Calculated properties

| compound | space group | system | method | substitution energy [eV] |
|---|---|---|---|---|
| Zr4GaSi | I422, #97 | indium-on-gallium substitution, substituted fraction x = 1/4 | MACE-MPA-0 (machine-learned potential) | 1.4 |